Simulation summary

Calculations on gaseous In(CH2Ph)Cl2 (name: (benzyl)dichloroindium) with binary-encounter-Bethe (BEB) theory on G0W0 levels//ωB97X-D3(BJ) (remark: not checked against measurements) yield a total electron ionization cross section at 10 eV of 0.277 Å², a total electron ionization cross section at 12 eV of 1.24 Å², a total electron ionization cross section at 15 eV of 4.60 Å², a total electron ionization cross section at 20 eV of 10.7 Å², a total electron ionization cross section at 30 eV of 19.2 Å² and a total electron ionization cross section at 50 eV of 26.1 Å².

Calculations on Mg on Hf's site next to Y on Zr's site in HfZrO4 [Pc] (polar orthorhombic phase, Hf and Zr in alternate (001) planes, charge -1, atom: Y with 8 O at 2.21 to 3.04 Å, part of the defect) with r2SCAN ΔSCF (remark: such values missed their lab check, which had only other elements) yield an Y 3d core-level shift with respect to Y_Hf in the -1 charge state of 0.40 eV, an initial-state contribution to the Y 3d core-level shift relative to substitutional Y on the Hf site in charge state -1 of 0.45 eV and a final-state relaxation contribution to the Y 3d BE shift (reference: Y on the Hf sublattice at charge -1) of -0.05 eV.

Calculations on the recoil ejection of TiF2 from the surface of initially bare TiN(100), then modified (N replaced by 3 F: 1.4 per nm²) (kick along the outward normal to the group TiF2 as a whole with ligands that it shared with its neighbours, which has 4 Ti-N and 4 F-Ti bonds to the surface and whose Ti lies 1.79 Å below the highest atom, 0.71 nm² cell at 0 K, one trajectory after a recoil of 9.158 eV) with r2SCAN molecular dynamics yield an instantaneous restoring force experienced by the TiF2 moiety at time 13.09 fs of 3.48 eV/Å, an instantaneous restoring force experienced by the TiF2 moiety at time 23.87 fs of 4.36 eV/Å, an instantaneous restoring force experienced by the TiF2 moiety at time 40.28 fs of 4.00 eV/Å, an instantaneous restoring force experienced by the TiF2 moiety at time 59.06 fs of 1.73 eV/Å, an instantaneous restoring force experienced by the TiF2 moiety at time 81.52 fs of 1.41 eV/Å and an instantaneous restoring force experienced by the TiF2 moiety at time 106.78 fs of 0.70 eV/Å.

With LAK on r2SCAN geometries, we obtain for an In atom (bonded to 5 O; 3.86 Å from the defect) at an O vacancy (charge +2; the missing O was bonded to 4 In; nearest metals In at 2.4 Å, In at 2.5 Å, In at 2.5 Å, In at 2.7 Å and Zn at 3.5 Å) in amorphous indium zinc oxide with an atomic In:Zn ratio of 2:1 (remark: such values missed their lab check, which had only other elements; a learned potential made the glass) a ¹¹⁵In nuclear quadrupole coupling constant (C_Q) of 398 MHz.

Calculations on the etch step F(g) → F (on its neighbour Ge), with the surface's Ge-Ge parted (the first reaction of F• near the Ge-Ge chain bond of (*Ge)(*GeF)2GeF) on Ge(110) whose top-layer Ge atoms each carry one F (1.36 nm² surface cell) with HSE06-D3(BJ)//r2SCAN+rVV10 (remark: not checked against measurements) yield a reaction energy ΔEr from the isolated reactants to the product of -2.71 eV.

With RPBE on r2SCAN+rVV10 geometries, we obtain for a parallel-plate capacitor of wurtzite-type Al0.67Sc0.33N(0001) with both Mo(110) plates grounded (8 cation planes thick, ordered alloy with zigzag chains of the rarer cation, bcc Mo strained to fit the film, single domain, with Ti in place of the metal of the electrode's first plane at its top interface, at the bottom electrode) (remark: the same calculation in r2SCAN+rVV10 missed its lab check; an interface reacted; includes any change in the interface's bonding) a change in electron barrier height on polarisation reversal (pointing away from the electrode minus towards it) of -0.40 eV.

With LDA on r2SCAN+rVV10 geometries, we obtain for a free-standing (100) film of 6 cation layers cut from polar orthorhombic (Pca21) Hf0.5Zr0.5O2 (polar axis c, Hf and Zr in alternate planes, 1×2 cell, bare, doped with 1 La for Hf and 1 F for O per 51 Å² cell, dopants in the outermost cation layer at the face with the lower vacuum level before doping) (remark: the same calculation in r2SCAN+rVV10 missed its lab check; the doped film is only metastable) a segregation energy relative to the film center (negative if favorable) of -2.081 eV per La.

With TASK, we obtain for a V_O defect in the vicinity of the interface between HfO2 and the Ga-terminated (001) surface of GaAs (1.1 Å into the amorphous HfO2 from interface 2, the lower cation-terminated (001) face of GaAs against HfO2, at a site bonded to 1 Ga + 2 Hf) (remark: one site in one model; shallow levels aren't counted; includes a wider rearrangement of the stack; the defect moves or rebonds away from this site; a lower structure may be missing) a sole stable charge state within the GaAs band gap of 2 e.

With rev-vdW-DF2 on r2SCAN+rVV10 geometries, we obtain for one HCl molecule on free-standing monolayer 1H-MoS2 with a vacancy of one Mo and all its six S neighbours (remark: r2SCAN+rVV10 missed its lab check on the few such cases measured; the empty opening is metastable; one such state, which may not be the lowest) an energy of the dissociated, chemisorbed fragments relative to the free molecule of -3.58 eV.

With LAK on r2SCAN geometries, we obtain for Sb-doped Zn2SnO4 (P4122) with 6.25% of the Sn sites substituted (7.7×10²⁰ cm⁻³) (non-SOC calculation, ordered array of neutral impurities, host at its undoped r2SCAN lattice constants) (remark: not checked against measurements) a rigid-band Fermi level above the CBM of the pristine host at the same electron density of 0.945 eV and a Fermi-level DOS of the undoped crystal in the rigid-band approximation (RBA) at the same electron density n of 1.5e+21 per eV per cm³.

Calculations on a 5-atom Co cluster on bare α-MoO3(010) (lowest form found, unreacted with the surface) with DFT (PBEsol) (remark: the same calculation in r2SCAN+rVV10 missed its lab check; an atom lies within the surface; the flat form isn't level) yield an energy per atom relative to the bulk metal of 1.12 eV, a binding energy per atom relative to free atoms (positive = bound) of 4.70 eV and an E_3 + E_2 − EN (adsorbed clusters, N the total number of atoms) of 0.22 eV.

With HSE06 hybrid DFT, we obtain for an O vacancy near the interface of amorphous La2O3 on amorphous SiO2 (0.8 Å into the amorphous La2O3 from interface 2, at a site bonded to 3 La + 1 Si) (remark: one site in one model; shallow levels aren't counted; the defect moves or rebonds away from this site; a nearby site is lower; a lower state of another sort isn't counted; a lower structure may be missing) a most stable defect charge state with the Fermi energy at the amorphous La2O3 valence-band edge of 2 e and a stable charge q with the Fermi energy at the amorphous La2O3 conduction-band edge of 0.00 e.

Calculations on the band of the Ga-O stretch of O bonded to Ga and Si (mixed with the Si-O stretch of O bonded to Ga and Si; one mode per cell) at the reacting site before the step O-H* + O-SiH3* → (O)2SiH2* + H2 (earlier: SiH3(NiPr2) binds at O-H and loses NiPr2 as HNiPr2) on amorphous InGaZnO4 with 6.9 OH/nm² (cell area 1.2 nm²) with rev-vdW-DF2 (remark: one small patch, and a learned potential made the glass) yield a d_avg of the bonds involved in the stretching mode of 1.806 Å.

Calculations on the band of the O-H stretch of OH bonded to Zn (one mode per cell) at the reacting site before the step Zn-O-H* + Hf(NMe2)4 → Zn-O-Hf(NMe2)3* + HNMe2 (earlier: ZnMe2 binds at O-H and loses Me as CH4, then H2O replaces the grafted group's Me with OH, releasing CH4) on α-cristobalite SiO2(101) with 4.9 single silanols per nm² (1.6 nm² cell) with r2SCAN+rVV10 (remark: not checked against measurements) yield an integrated IR absorption intensity per cell, polarised along the surface normal of 4.0 km/mol.

With r2SCAN+rVV10, we obtain for a Cl atom (bonded to 3 Pt of the surface; one of 2 alike) of the adsorbed product of the step WCl4* → WCl3* + Cl* (earlier: WCl5 dissociates at its bond to Cl) on bare (111)-oriented platinum surface (surface coverage 0.94 nm⁻²) (remark: the program warned about the relaxation's electronic state; the product may have lower forms) a shortest Cl–Pt bond length to the surface of 2.46 Å, a longest adsorbate–surface Cl–Pt bond of 2.50 Å and a perpendicular height above the outermost heavy atom of the adsorbate-free substrate of 1.8 Å.

With r2SCAN molecular dynamics, we obtain for a recoil event initiated on the antimony sublattice of antimony telluride (Sb2Te3) (tetradymite structure, PKA bonded to 6 Te, 140-atom supercell at 0 K, r2SCAN+rVV10 lattice, recoil along [-0.49 -0.51 1 -0.26], 24° from the nearest bond direction, impact parameter 1.3 Å with the Te atom 2.9 Å ahead, single trajectory at 13.1 eV recoil energy) a displacement of the primary knock-on atom from its lattice site at 78.09 fs of 2.12 Å, a displacement of the primary knock-on atom from its lattice site at 113.96 fs of 2.39 Å, a displacement of the primary knock-on atom from its lattice site at 172.74 fs of 2.62 Å, a displacement of the primary knock-on atom from its lattice site at 261.74 fs of 2.91 Å, a displacement of the primary knock-on atom from its lattice site at 389.24 fs of 3.61 Å and a displacement of the primary knock-on atom from its lattice site at 576.74 fs of 4.14 Å.